Compound & Case & Method & Remark & Energy of reaction for ligand uptake [eV] \\
\hline
F-covered monoclinic HfO$_2$($\bar{1}$11), 18.3 F atoms/nm² & reaction Hf(NH3)* + NH3(g) → Hf(NH3)2* at a top Hf atom (originally bonded to 6 F; already out on the surface, 6.3 Å from its lattice site), for a reconstructed variant of the surface, lateral cell area 1.31 nm² & ωB97M-V//r2SCAN+rVV10 & not checked against measurements; the surface has many rebuilt forms, and lower ones may exist; the surface is metastable, as it has a lower form & -1.53 \\